α-Al2O3 in R-3c, Sb_Al defect, charge -1, spin 1/2, about C3 symmetry, nucleus: Al with 6 O at 1.90 to 1.94 Å, 3.13 Å from the atom with the most spin / PBEsol on HSE06 geometries / ²⁷Al quadrupolar coupling constant 1.83 MHz / Voronoi spin population of the atom 0.000 electrons
wurtzite AlN, O_N defect, charge 0, spin 1/2, about Cs symmetry, nucleus: Al with 4 N at 1.89 to 1.92 Å, 2.95 Å from the atom with the most spin / PBEsol on HSE06 geometries (remark: this charge is never the stable one) / ²⁷Al quadrupolar coupling constant -2.37 MHz / Voronoi spin population of the atom 0.044 electrons